Crystal  System  Method  Remark  Log10 of the reaction probability per collision from the gas (300 °C, if the layer doesn't block it)
the reaction Ru(dmpd)2* → Ru(CH3C(CH)CHC(CH2)CH3)(dmpd)* + H* on Ru(0001) precovered with 5.0 H per nm²  1.59 nm² cell, dmpd: 2,4-dimethylpentadienyl  harmonic transition-state theory on optB88-vdW//rev-vdW-DF2  the same calculation in rev-vdW-DF2 missed its lab check on clean surfaces' barriers; the search may have missed a lower arrangement of the layer; the barrier may be too low, as DFT didn't follow the whole path; any barrier to entering the layer is left out; no saddle, as the path falls straight to the products; may be too fast, as any rise to the separated fragments isn't counted  0.0
reaction Rh(C2H4)2(Cp)* → Rh(C2H4)(Cp)* + C2H4* on Rh(111) precovered with 1.3 (Cp) per nm²  1.57 nm² of surface per periodic cell  harmonic transition-state theory on rev-vdW-DF2  this method missed its lab check on clean surfaces' barriers; any barrier to entering the layer is left out; may be too fast, as any rise to the separated fragments isn't counted  -1.8
the reaction H2* → 2 H* on Mo(321) precovered with 5.4 SiCl per nm²  1.11 nm² cell  harmonic transition-state theory on RPBE//rev-vdW-DF2  the layer is metastable  -2.2